DFT results

Compound & Theory & Nearest Co neighbor distance in the transition-state geometry of the most favorable hop [angstrom] & Adatom height at the transition state of the easiest hop, relative to the clean surface's outermost atom [angstrom] & q$_{Bader}$(TS), lowest-barrier hop [e] & Unsigned Hirshfeld spin moment of the adatom in the transition state for the easiest hop [μB] \\
\hline
single Sn adatom on bare CoSi2(111), ending in a Si-Co-Si trilayer & r2SCAN+rVV10 & 2.61 & 1.89 & 0.51 & 0.00 \\